bare non-crystalline InGaZnO4, surface O atom (bonded to O and 2 Ga; 2.4 Å below the adsorbate-free surface's top heavy atom; one of 2 alike) beside reacted XeF2 (split into Xe (on Zn) and 2 × F (on Ga)), at a coverage of 0.86/nm²; r2SCAN ΔSCF on r2SCAN+rVV10 geometries (remark: its lab check passed, but had no case like this; one small patch, and a learned potential made the glass; other products may be lower; less sure, as electrons probably drifted into a level that the hole pulls down); core-level O 1s binding energy (from the vacuum level of the adsorbate-free surface, calibrated to one measured line): 538.26 eV; core-level O 1s binding-energy shift (relative to the substrate's own line): 2.23 eV; final-state (screening) part of the O 1s shift (relative to the substrate's own line): 0.30 eV
clean monoclinic HfO2(-111) surface, surface O atom (bonded to 3 Hf, and to Hf of the adsorbate; 0.4 Å below the adsorbate-free surface's top heavy atom) beside intact adsorbed HfCp(NMe2)3, at a coverage of 0.76/nm²; HSE06 ΔSCF on r2SCAN+rVV10 geometries (remark: its lab check passed, but had no case like this); core-level O 1s binding energy (from the vacuum level of the adsorbate-free surface, calibrated to one measured line): 535.15 eV; core-level O 1s binding-energy shift (relative to the substrate's own line): -0.34 eV
hydroxylated α-cristobalite SiO2(101) (single silanols, 4.9 OH/nm²), surface O atom (bonded to Si, and to Si of the adsorbate; 0.3 Å below the adsorbate-free surface's top heavy atom) beside the adsorbed product of the step O-Si(nPr)(OMe)2* + H → O-Si(OMe)2* + C3H8 (earlier: Si(nPr)(OMe)3 binds at O-H and loses OMe as MeOH), at a coverage of 0.61/nm²; PBEsol ΔSCF on r2SCAN+rVV10 geometries (remark: its lab check passed, but had no case like this; the product may have lower forms); core-level O 1s binding energy (from the vacuum level of the adsorbate-free surface, calibrated to one measured line): 538.14 eV; core-level O 1s binding-energy shift (relative to the substrate's own line): 0.20 eV
hydrogen-passivated Si(110) surface with one H per outermost Si atom, O atom (in Cl2HMoO2; bonded to Mo) of reacted MoO2Cl2 (turned into Cl2HMoO2 (with H from the slab, on Si)), at a coverage of 0.80/nm²; r2SCAN ΔSCF on r2SCAN+rVV10 geometries (remark: its lab check passed, but had no case like this; other products may be lower; less sure, as electrons probably drifted into a level that the hole pulls down); core-level O 1s binding energy (from the vacuum level of the adsorbate-free surface, calibrated to one measured line): 535.86 eV
OH-terminated m-ZrO2(-111) (4.5 bridging OH nm⁻²), O atom (in CH3O3S; bonded to S, and to Zr of the surface; one of 2 alike) of reacted MeSO3H (split into CH3O3S (on Zr) and H (on O)), at a coverage of 0.75/nm²; r2SCAN ΔSCF on r2SCAN+rVV10 geometries (remark: its lab check passed, but had no case like this; other products may be lower); core-level O 1s binding energy (from the vacuum level of the adsorbate-free surface, calibrated to one measured line): 537.16 eV; core-level O 1s binding-energy shift (relative to the substrate's own line): 2.50 eV; initial-state part of the O 1s shift (relative to the substrate's own line): 1.28 eV; final-state (screening) part of the O 1s shift (relative to the substrate's own line): 1.22 eV
Mo(110), with half a layer of O in threefold hollows (2×1), O atom (bonded to C and Hf, and to Mo of the surface) of intact adsorbed Hf(OMe)4, coverage 0.89 per nm²; PBEsol ΔSCF on r2SCAN+rVV10 geometries (remark: its lab check passed, but had no case like this); core-level O 1s binding energy (from the Fermi level, calibrated to one measured line): 531.64 eV
amorphous SiO2/monolayer MoS2 stack, mean line of the regular O atoms inside the amorphous SiO2 in a stack; r2SCAN ΔSCF on HSE06+D3(BJ) geometries (remark: one small model of the interface); core-level O 1s binding energy (from the valence band maximum of monolayer MoS2, calibrated to one measured line): 531.70 eV
clean GaAs(110), O atom (in O2; bonded to O, and to As of the surface) of reacted O3 (split into O2 (on As and Ga) and O (on Ga)), at a coverage of 0.74/nm²; HSE06 ΔSCF on r2SCAN+rVV10 geometries (remark: its lab check passed, but had no case like this; other products may be lower; less sure, as electrons probably drifted into a level that the hole pulls down); core-level O 1s binding energy (from the vacuum level of the adsorbate-free surface, calibrated to one measured line): 536.81 eV
TiN(001)/m-ZrO2(010)/TiN(001) stack with 5.5 extra O atoms per nm², O atom (bonded to 4 Zr at 2.16 to 2.46 Å; 2.8 Å from the defect's centre; 4.4 Å into the monoclinic ZrO2(010) from the electrode's outer plane) at Cl on O's site (2.1 Å into the monoclinic ZrO2(010) from the electrode's outer plane) in a stack; PBEsol ΔSCF on r2SCAN geometries (remark: atoms' shifts narrowly missed their lab check; one small model of the interface; the oxide's binding energies are probably too high); core-level O 1s binding energy (from the Fermi level, calibrated to one measured line): 530.63 eV
bare α-Al2O3(0001), O atom (in C3H9OSi; bonded to C and Si, and to Al of the surface) of reacted SiMe3(OMe) (split into C3H9OSi (on Al and O) and CH3 (on Al)), coverage 0.73 per nm²; HSE06 ΔSCF on r2SCAN+rVV10 geometries (remark: its lab check passed, but had no case like this; other products may be lower); core-level O 1s binding energy (from the vacuum level of the adsorbate-free surface, calibrated to one measured line): 538.57 eV; core-level O 1s binding-energy shift (relative to the substrate's own line): 3.34 eV
OH-terminated β-Ga2O3(010) with 5.8 terminal and 5.8 bridging hydroxyls per nm², surface O atom (bonded to H and 2 Ga, and to Hf of the adsorbate; donating an H bond to O; 1.8 Å below the adsorbate-free surface's top heavy atom) beside the adsorbed product of the step O-H* + Hf(NMe2)4 → O-Hf(NMe2)3* + HNMe2, at a coverage of 0.73/nm²; r2SCAN ΔSCF on r2SCAN+rVV10 geometries (remark: its lab check passed, but had no case like this; the product may have lower forms); core-level O 1s binding energy (from the vacuum level of the adsorbate-free surface, calibrated to one measured line): 537.29 eV; core-level O 1s binding-energy shift (relative to the substrate's own line): 1.55 eV; initial-state part of the O 1s shift (relative to the substrate's own line): 1.07 eV; final-state (screening) part of the O 1s shift (relative to the substrate's own line): 0.48 eV
hydroxylated wurtzite ZnO(0001), with 5.6 bridging OH per nm², surface O atom (bonded to 2 Zn, and to Ga of the adsorbate; 0.2 Å above the adsorbate-free surface's top heavy atom) beside the adsorbed product of the step O-GaEt2* + H2O → O-GaEt(OH)* + C2H6 (earlier: GaEt3 binds at O-H and loses Et as C2H6), coverage 0.92 per nm²; HSE06 ΔSCF on r2SCAN+rVV10 geometries (remark: its lab check passed, but had no case like this; the slab has an unscreened polarization field; the slab's own field lowers the top's lines by roughly 0.2 eV against the substrate's; the product may have lower forms); core-level O 1s binding energy (from the vacuum level of the adsorbate-free surface, calibrated to one measured line): 532.45 eV; core-level O 1s binding-energy shift (relative to the substrate's own line): -0.66 eV
pristine Rh(111), O atom (in CO; bonded to C) of reacted COS (split into CO (on Rh) and S (on Rh)), at a coverage of 1.01/nm²; RPBE ΔSCF on r2SCAN+rVV10 geometries (remark: its lab check passed, but had no case like this; other products may be lower); core-level O 1s binding energy (from the Fermi level, calibrated to one measured line): 530.35 eV
4H-SiC(0001), with one OH on each top Si atom, surface O atom (bonded to H and Si, and to O of the adsorbate; donating an H bond to O; level with the adsorbate-free surface's top heavy atom) beside adsorbed atomic O, coverage 1.02 per nm²; r2SCAN ΔSCF on r2SCAN+rVV10 geometries (remark: an idealized termination; at best metastable, as a reacted form is lower; less sure, as electrons probably drifted into a level that the hole pulls down); core-level O 1s binding energy (from the vacuum level of the adsorbate-free surface, calibrated to one measured line): 539.43 eV
Si0.5Ge0.5(100) passivated with OH on the Si end and H on the Ge end of every dimer, switching sides from one dimer to the next in the row, O atom (in CO2; bonded to C, and to Si of the surface) of reacted CO2 (inserted into a surface Ge-Si bond), at a coverage of 0.82/nm²; r2SCAN ΔSCF on r2SCAN+rVV10 geometries (remark: one random arrangement of the alloy; other products may be lower); core-level O 1s binding energy (from the vacuum level of the adsorbate-free surface, calibrated to one measured line): 536.63 eV
pristine Ir(111), O atom (bonded to 3 Ir of the surface) of adsorbed atomic O, at a coverage of 0.98/nm²; RPBE ΔSCF on r2SCAN+rVV10 geometries; core-level O 1s binding energy (from the Fermi level, calibrated to one measured line): 530.32 eV
bare Cu(111), O atom (in NO; bonded to N) of reacted FNO (split into F (on Cu) and NO (on Cu)), coverage 1.14 per nm²; RPBE ΔSCF on r2SCAN+rVV10 geometries (remark: its lab check passed, but had no case like this; other products may be lower); core-level O 1s binding energy (from the Fermi level, calibrated to one measured line): 530.64 eV
Ru(0001) slab with an ordered (2×2) overlayer of O adatoms in threefold hcp positions (¼ monolayer), O atom (bonded to S) of intact adsorbed MeSO3H, at a coverage of 0.99/nm²; PBEsol ΔSCF on r2SCAN+rVV10 geometries (remark: its lab check passed, but had no case like this; at best metastable, as a reacted form is lower); core-level O 1s binding energy (from the Fermi level, calibrated to one measured line): 531.99 eV
bare anatase-phase TiO2 (101) substrate, O atom (bonded to Mo, and to Ti of the surface) of intact adsorbed MoO2Cl2, at a coverage of 0.86/nm²; HSE06 ΔSCF on r2SCAN+rVV10 geometries (remark: its lab check passed, but had no case like this; partly dissociated, with a bond stretched by over 18%); core-level O 1s binding energy (from the vacuum level of the adsorbate-free surface, calibrated to one measured line): 536.38 eV; core-level O 1s binding-energy shift (relative to the substrate's own line): 0.73 eV
hydroxylated MgO(111), with 13.1 bridging OH per nm², surface O atom (bonded to 2 H and 3 Mg; donating an H bond to Cl, donating an H bond to O; 0.2 Å above the adsorbate-free surface's top heavy atom) beside intact adsorbed TiCl4, coverage 1.09 per nm²; PBEsol ΔSCF on r2SCAN+rVV10 geometries (remark: its lab check passed, but had no case like this; a bond of the surface opens); core-level O 1s binding energy (from the vacuum level of the adsorbate-free surface, calibrated to one measured line): 536.16 eV; core-level O 1s binding-energy shift (relative to the substrate's own line): 3.79 eV
clean RuAl(110), O atom (in C5MoO5; bonded to C and Mo) of reacted Mo(CO)6 (split into C5MoO5 (on Al and Ru) and CO (on Al and Ru)), at a coverage of 1.00/nm²; PBEsol ΔSCF on r2SCAN+rVV10 geometries (remark: its lab check passed, but had no case like this; other products may be lower); core-level O 1s binding energy (from the Fermi level, calibrated to one measured line): 531.14 eV